At the level of a mean-field microkinetic model on RPBE//rev-vdW-DF2 (worse than guessing on published processes), thermal ALD of Rh on Rh(111) using Rh(Me-amd)(CO)2 and O2 (doses: 10 Pa for 2 s then 100 Pa for 10 s, with 5 s purges, Me-amd: N,N'-dimethylacetamidinate) (remark: this model missed its lab check; the model has no sink for the precursor's carbon, so any that stays limits growth; self-limited growth; growth that counts as self-limited may still rise with the dose) shows a net Rh loading per cycle at T = 300 °C of 12 atoms/nm².